DFT results

crystal & space group & system & measured & theory & theoretical VBM–CBM gap [eV] \\
\hline
BaCuSi & P213 & (001) surface, 9.8 Å film & - & DFT-HSE06 & 0.00 \\
IrBaO$_3$(10-10) slab & P6$_3$mc & film thickness 14.8 Å & bulk IrBaO3 (9R, C2/m): optical gap = 0.15 eV (single crystal, approximate, gap opening below the 180 K magnetic transition) & DFT-PBEsol & 0.00 \\
AuAlGeSe4 & C2 & - & - & DFT-HSE06 & 1.87 \\
PdRh$_5$(101) slab & P4/mmm & film thickness 10.4 Å & - & DFT-PBEsol & 0.00 \\